First-principles data

Hf₂RuSi₂ (Immm) by r2SCAN (remark: without LO-TO splitting) → highest zone-center phonon frequency 456 cm-1
Al₃BNP₃ (Cm), under an applied pressure of 2 GPa by r2SCAN (remark: without LO-TO splitting) → highest zone-center phonon frequency 700 cm-1
HfSc₂Zn (P4/mmm) by PET-MAD-S 1.6 (machine-learned potential) (remark: without LO-TO splitting) → highest zone-center phonon frequency 200 cm-1
AlInLaSn (Pmmm) by PBEsol (remark: without LO-TO splitting) → highest zone-center phonon frequency 204 cm-1
Mg₄ScSr (F-43m), +2.4% strain applied along the [110] axis by r2SCAN (remark: without LO-TO splitting) → highest zone-center phonon frequency 317 cm-1
Ca2AlNbO6 (I4/m) by optPBE-vdW (remark: without LO-TO splitting) → highest zone-center phonon frequency 823 cm-1
titanium diselenide (Pbcn), -1.6% (001) biaxial strain by GFN1-xTB (tight binding) (remark: doubtful: it relaxed to a cell whose proportions differ from the given one's by over 8%; without LO-TO splitting) → highest zone-center phonon frequency 265 cm-1
silver aluminum sulfide (P-4m2), under an applied pressure of 1 GPa by r²SCAN+D3(BJ)-ATM (remark: without LO-TO splitting) → highest zone-center phonon frequency 481 cm-1
BaBi₂O₆ (P-31m) by r2SCAN (remark: without LO-TO splitting) → highest zone-center phonon frequency 574 cm-1
AgZnAsSe4 (I-4) by PBEsol (remark: without LO-TO splitting) → highest zone-center phonon frequency 273 cm-1
GaMgNi (I4mm) by PBEsol (remark: without LO-TO splitting) → highest zone-center phonon frequency 303 cm-1
GeMn₃ (I4/mmm), +1% (100) biaxial strain by PBEsol (remark: not the ground state; without LO-TO splitting) → highest zone-center phonon frequency 313 cm-1